Computed values

When Ba₂PbSbAs (space group No. 11) is calculated with r²SCAN+rVV10, the band centre from the valence band top (filled shells, Sb 5s) is -8.60 eV, the electrons per atom (filled shells, Sb 5p) is 4.0, the band centre from the valence band top (filled shells, Sb 5p) is -1.72 eV, the electrons per atom (filled shells, As 4s) is 1.8, the band centre from the valence band top (filled shells, As 4s) is -9.53 eV and the electrons per atom (filled shells, As 4p) is 4.6. We ran r²SCAN on MgZrIr₂ (space group No. 123) and found that its resistivity times mean free path along worst axis is 41.0 ×10⁻¹⁶ Ω m². When schafarzikite-type MnSb₂O₄ is calculated with r²SCAN+U, the hole mass (along c) is 1.6 m_e. We ran r²SCAN on Sc₂RuGa₂ (space group No. 12) and found that its nearest neighbours (Ru–Ga) is 2.48 Å, its nearest neighbours (Ga–Ga) is 2.58 Å and its nearest neighbours (Sc–Ru) is 2.70 Å.